Task: estimate the HSE06 hybrid DFT result for a neutral Ca vacancy (20-fold site) in Ca₃Ag₂Al₇ [R3̄m] (48-atom cell).
Answer: near-Fermi-level density of states (DOS, window half-width ≈ 0.4 eV) 0.335 states/eV per atom